Formula  Symmetry  System  Functional  Result
Hf3SSe5  -  two-dimensional (2D) nanosheet  r2SCAN  IP 6.05 eV
CdMg3S4  R3m  neutral interstitial S (S_i), biaxial ε∥ = -1.5% on (111), 32 atoms/cell  PBEsol  maximum change in position of a host atom 1.035 angstrom